## Hf6Mn3NiIr2 (Immm)
mBEEF results
remark: doubtful: it includes the strain energy of another functional's geometry
energy of mixing ΔE_mix (reference states: Hf₂MnIr and Hf₂MnNi, both in space group Fm3̄m): -0.767 meV per atom